{"formula": "Ni₇Al", "sg": "Fm3̄m", "xc": "SevenNet-0 (machine-learned potential)", "Voigt–Reuss–Hill shear modulus [GPa]": 79.45, "modulus of elasticity (Hill average) [GPa]": 209.6, "elastic tensor component C11 [GPa]": 250.5, "elastic tensor component C12 [GPa]": 163.9, "elastic tensor component C44 [GPa]": 119.3, "νH": 0.319}
{"formula": "Ba₂CoNiSb₂", "sg": "P6̄m2", "xc": "MACE-MPA-0 (machine-learned potential)", "ΔHf [eV/atom]": -0.5}
{"formula": "SrPd₄O₈", "sg": "R3̄m", "case": "-1.5% (0001) biaxial strain", "xc": "DFT (PBEsol)", "volume per atom [A^3/atom]": 15}
{"formula": "TiRu4In", "sg": "F-43m", "xc": "MS-B86bl", "volume per atom [A^3/atom]": 16}